{"formula": "TaRh2Al", "sg": "P4/mmm, #123", "xc": "optB88-vdW", "density of states within about 0.2 eV of the Fermi level [states/eV per atom]": 0.507, "mean Fermi velocity [10⁵ m/s]": 5.922}
{"formula": "Cu6SiGe", "sg": "Pmm2", "xc": "rSCAN", "density of states within about 0.2 eV of the Fermi level [states/eV per atom]": 0.262}
{"formula": "InAlSb2", "sg": "P63mc, #186", "case": "cell parameters taken from GaAlSb2", "xc": "LDA", "density of states within about 0.2 eV of the Fermi level [states/eV per atom]": 0.366}
{"formula": "Ni2Se3", "sg": "R-3, #148", "case": "(0001)-plane biaxial strain: -1%", "xc": "LAK", "density of states within about 0.2 eV of the Fermi level [states/eV per atom]": 0.584}